## Ba4N2Br (R-3m)
r2SCAN+rVV10 results
remark: the crystal is unstable
energy released on reaction with solid magnesium: 0.36 eV per Mg atom

## AlHoPt (P-62m)
DFT-r2SCAN results
energy released on reaction with solid magnesium: 0.00 eV per Mg atom
first-stage gravimetric Mg uptake capacity: 0.0 %

## Ti3NbC3H (R3m)
DFT-r2SCAN results
energy released on reaction with solid magnesium: 0.00 eV per Mg atom
first-stage gravimetric Mg uptake capacity: 0.0 %

## Si2Te2Y3 (P-6m2)
r2SCAN+rVV10 results
remark: the crystal is unstable
energy released on reaction with solid magnesium: 0.92 eV per Mg atom

## YNiAl (P-62m)
DFT-r2SCAN results
energy released on reaction with solid magnesium: 0.02 eV per Mg atom
first-stage gravimetric Mg uptake capacity: 46.4 %

## CN2V6 (P312)
r2SCAN+rVV10 results
energy released on reaction with solid magnesium: 0.00 eV per Mg atom
first-stage gravimetric Mg uptake capacity: 0.0 %

## BIr2Mg2 (Immm), species: Mg, start: crystal
DFT-PBEsol results
energy released on reaction with solid magnesium: 0.05 eV per Mg atom
first-stage gravimetric Mg uptake capacity: 28.9 %

## TaNbCH (P3m1)
DFT-r2SCAN results
energy released on reaction with solid magnesium: 0.39 eV per Mg atom
first-stage gravimetric Mg uptake capacity: 1.7 %

## Ta6C2N (P-31m)
r2SCAN+rVV10 results
energy released on reaction with solid magnesium: 0.00 eV per Mg atom
first-stage gravimetric Mg uptake capacity: 0.0 %

## Sc2BO (P-3m1)
DFT-r2SCAN results
remark: the crystal is unstable
energy released on reaction with solid magnesium: 0.34 eV per Mg atom

## C9Rb (C2/m)
DFT-r2SCAN results
energy released on reaction with solid magnesium: 0.00 eV per Mg atom
first-stage gravimetric Mg uptake capacity: 0.0 %